Task: estimate the HSE06 result for Pb2CdBr6 in P-31m (-0.5% uniaxial strain along [11-20]).
Answer: computed energy gap 3.6 eV

Task: estimate the r2SCAN result for rhombohedral cobalt metagermanate in R32 (ferromagnetic configuration).
Answer: computed energy gap 0.8 eV

Q: What does HSE06 give for rhombohedral Na2Hg2CaBi2 in R-3m ((0001) in-plane biaxial strain of +1%)?
A: The computed energy gap is 0.0 eV.

Task: estimate the HSE06 result for monoclinic Hf2TiSiO8 in P2/m (at 6 gigapascals).
Answer: computed energy gap 3.8 eV

Task: estimate the OFR2 result for cubic Pt7Ge in Fm-3m.
Answer: computed energy gap 0.0 eV

Q: What does r2SCAN give for tetragonal Pt5CuZn4 in P4/mmm?
A: The computed energy gap is 0.0 eV.

Q: What does WC give for BaMoBiO6 in P312 (on the lattice of BaMoSbO6)?
A: The computed energy gap is 0.0 eV.

Task: estimate the HSE03 result for monoclinic Ni2CuTe6 in C2/m.
Answer: computed energy gap 0.0 eV

Task: estimate the r2SCAN result for NiTiO3 in R32 (R32 order with 88% unlike pairs) (remark: not the ground state; doubtful: two programs disagree under PBEsol).
Answer: computed energy gap 1.5 eV

Task: estimate the r2SCAN0 result for monoclinic AgCu2AsSe3S in Cm.
Answer: computed energy gap 1.3 eV

Q: What does AM05 give for tetragonal FePd2Au in P4/mmm (uud spin arrangement)?
A: The computed energy gap is 0.0 eV.

Q: What does HSEsol give for monoclinic Mg2Ni10As3P in C2?
A: The computed energy gap is 0.0 eV.